Simulation summary

HSE06 predicts that Y on Sn's site in Zn2SnO4 (P4122) (remark: the host's gap may be too narrow; not checked against measurements) has a charge-state transition level (+/-) referenced to the VBM of 0.80 eV and a charge-state transition level (+/-) under the CBM of 2.51 eV.

r2SCAN with HSE06 band edges gives a Fe(i) center in cubic Dy2O3 (remark: a lower state may be missing; less sure for a partly filled d or f shell; the host's gap may be too narrow) a charge-state transition level (2+/+) referenced to the VBM of 2.86 eV, a charge-state transition level (2+/+) under the CBM of 2.59 eV, a charge-state transition level (+/0) referenced to the VBM of 4.52 eV, a charge-state transition level (+/0) under the CBM of 0.93 eV, a charge-state transition level (0/-) referenced to the VBM of 5.23 eV and a charge-state transition level (0/-) under the CBM of 0.22 eV.

HSE06 gives a Mn(i) center in zinc-blende ZnSe (F-43m) (remark: a lower state may be missing; less sure for a partly filled d or f shell; the host's gap may be too narrow; this method missed its lab check) a charge-state transition level (2+/+) referenced to the VBM of 2.02 eV and a charge-state transition level (2+/+) under the CBM of 0.40 eV.

HSE06 predicts that a H(i)-F(O) pair in alpha-quartz SiO2 (net spin 1 μB at charge -1 and 0 μB at charge -2) (remark: it has rearranged away from the named sites; one charge is never the lowest (negative U); the pair isn't bound at some charges) has a charge-state transition level (-/2-) referenced to the VBM of 6.30 eV and a charge-state transition level (-/2-) under the CBM of 1.52 eV.

r2SCAN gives a Ti(Ga) center in β-Ga2O3 (C2/m) (on the Ga site with 6 O neighbours at a mean 2.00 Å, net spin 0 μB at charge +1 and 1 μB at charge 0) (remark: this method missed its lab check) a charge-state transition level (+/0) referenced to the VBM of 2.98 eV and a charge-state transition level (+/0) under the CBM of 0.05 eV.

r2SCAN with HSE06 band edges gives a Mn(Ga) center in Ga7AlAs8 (F-43m) (an ordered alloy, on the 4a site with 4 As neighbours at a mean 2.46 Å) (remark: spin-orbit coupling matters here, and is left out; less sure for a partly filled d or f shell; this method missed its lab check) a charge-state transition level (0/-) referenced to the VBM of 0.29 eV and a charge-state transition level (0/-) under the CBM of 1.20 eV.

DD-r2SCAN predicts that a Sr(Hf) center in HfZrO4 (Pc) (net spin 1 μB at charge -1 and 0 μB at charge -2) (remark: one charge is never the lowest (negative U)) has a charge-state transition level (-/2-) referenced to the VBM of 1.40 eV and a charge-state transition level (-/2-) under the CBM of 4.93 eV.

G0W0@r2SCAN + r2SCAN relaxation energies predicts that a Ge(P) center in InAl3P4 (P-43m) (an ordered alloy) (remark: the host's gap may be too narrow; not converged with the cell's size; not checked against measurements) has a charge-state transition level (+/0) referenced to the VBM of 0.43 eV and a charge-state transition level (0/-) referenced to the VBM of 0.90 eV.

r2SCAN with HSE06 band edges predicts that a Mn(i) center in hafnon (HfSiO4) (remark: a lower state may be missing; less sure for a partly filled d or f shell; a charge may not be stable; the host's gap may be too narrow) has a charge-state transition level (2-/3-) referenced to the VBM of 6.15 eV and a charge-state transition level (2-/3-) under the CBM of 1.09 eV.

HSE06 predicts that an Ag(Ga) center in Ga3AlP4 (P-43m) (an ordered alloy) (remark: less sure for a partly filled d or f shell) has a charge-state transition level (0/-) referenced to the VBM of 0.58 eV, a charge-state transition level (0/-) under the CBM of 1.71 eV, a charge-state transition level (-/2-) referenced to the VBM of 1.01 eV and a charge-state transition level (-/2-) under the CBM of 1.28 eV.

r2SCAN gives a Cu(i)-La(Hf) pair in monoclinic HfO2 (P2_1/c) (net spin 0 μB at charge 0 and 1 μB at charge -1, in a metastable form at charge 0) (remark: one charge is never the lowest (negative U); this method missed its lab check) a charge-state transition level (0/-) referenced to the VBM of 4.32 eV and a charge-state transition level (0/-) under the CBM of 0.26 eV.

DD-RSH-CAM gives a Re(Si) center in ZrSiO4 (I4_1/amd) (remark: spin-orbit coupling matters here, and is left out; less sure for a partly filled d or f shell; an unsure finite-size correction; the carriers may be the host's own; a charge may not be stable) a charge-state transition level (3-/5-) referenced to the VBM of 6.95 eV and a charge-state transition level (3-/5-) under the CBM of 1.04 eV.

HSE06 gives the Te_S substitution with a neighbouring V_S on the far side of free-standing 1L 2H-WS2 (remark: such values missed their lab check) a charge-state transition level (0/-) referenced to the VBM of 2.01 eV, a charge-state transition level (0/-) under the CBM of 0.35 eV and a vacuum-referenced (0/-1) charge transition level of -4.10 eV.

G0W0@r2SCAN + r2SCAN relaxation energies gives Bi on Ce's site in ceria (CeO2) (Fm-3m) (remark: spin-orbit coupling matters here, and is left out; r2SCAN misplaces the host's 4f levels; the host's gap may be too narrow; not converged with the cell's size; not checked against measurements) a charge-state transition level (+/-) referenced to the VBM of 1.18 eV.

PBEsol on r2SCAN geometries predicts that Rh interstitial in a-La2Si2O7 (mean over cells' lowest sites) (remark: not checked against measurements; a learned potential made the glass) has a charge-state transition level (3+/2+) referenced to the VBM of 1.09 eV, a charge-state transition level (2+/+) referenced to the VBM of 1.43 eV, a charge-state transition level (+/0) referenced to the VBM of 2.52 eV and a charge-state transition level (0/-) referenced to the VBM of 2.61 eV.

DD-RSH-CAM + a hydrogenic model with r2SCAN's band mass gives a K(i) center in zinc-blende AlSb (remark: a lower state may be missing; spin-orbit coupling matters here, and is left out; this method missed its lab check) a charge-state transition level (+/0) referenced to the VBM of 1.76 eV and a charge-state transition level (+/0) under the CBM of 0.03 eV.

DD-r2SCAN predicts that a V(Ge)-C(Si) pair in zinc-blende SiGe (an ordered alloy, net spin 0 μB at charge 0 and 1 μB at charge -1) (remark: the same atoms are lower as another defect; the spin is unsure; may be a broken-symmetry spin state) has a charge-state transition level (0/-) referenced to the VBM of 0.46 eV and a charge-state transition level (0/-) under the CBM of 0.64 eV.

HISS gives a H(i)-Mn(Ga) pair in wurtzite GaN (P6_3mc) (net spin 4 μB at charge +1 and 5 μB at charge 0) (remark: this method missed its lab check) a charge-state transition level (+/0) referenced to the VBM of 1.15 eV and a charge-state transition level (+/0) under the CBM of 2.91 eV.

HSE06 gives a Se(Si)-Au(Si) pair in diamond cubic Si (net spin 2 μB at charge +1 and 1 μB at charge 0) (remark: the spin is unsure) a charge-state transition level (+/0) referenced to the VBM of 0.51 eV and a charge-state transition level (+/0) under the CBM of 0.63 eV.

HSE06 predicts that a Pt(i) center in CaF2 (Fm-3m) (remark: a lower state may be missing; the guest may have taken a host atom's site; spin-orbit coupling matters here, and is left out; less sure for a partly filled d or f shell; a charge may not be stable; the carriers may be the host's own; the host's gap may be too narrow; this method missed its lab check) has a charge-state transition level (4+/3+) referenced to the VBM of 2.12 eV and a charge-state transition level (4+/3+) under the CBM of 7.33 eV.

HSE06 on r2SCAN geometries predicts that amorphous SiBCN with 8% H and one added Ru atom (mean over cells' lowest sites) (remark: not checked against measurements; the glass is a bond-switching model; the guest binds to a flaw of the glass in some cells; charge or spin leaves the guest in some cells) has a charge-state transition level (2+/+) referenced to the VBM of 1.26 eV.

r2SCAN predicts that a H(i)-P(C) pair in 4H-SiC (on the quasi-cubic site of C, net spin 1 μB at charge +1 and 0 μB at charge 0, in a metastable form at charge +1) (remark: one charge is never the lowest (negative U); this method missed its lab check) has a charge-state transition level (+/0) referenced to the VBM of 0.09 eV and a charge-state transition level (+/0) under the CBM of 2.52 eV.

DD-r2SCAN gives a Sn(Ge)-N(Ge) pair in diamond-cubic Ge (Fd-3m) (in its lowest form at each charge) a charge-state transition level (0/-) referenced to the VBM of 0.40 eV, a ∂(ε(0/-1) − E_VBM)/∂P of 16 meV/GPa and a pressure coefficient of EC − ε(0/-1) of 32 meV/GPa.

r2SCAN+rVV10 with HSE06 band edges predicts that a Co(Zn) center in MgZnSe2 (P-4m2) (an ordered alloy) (remark: less sure for a partly filled d or f shell; the host's gap may be too narrow; this method missed its lab check) has a charge-state transition level (+/0) referenced to the VBM of 0.22 eV, a charge-state transition level (+/0) under the CBM of 2.72 eV, a charge-state transition level (0/-) referenced to the VBM of 2.67 eV and a charge-state transition level (0/-) under the CBM of 0.27 eV.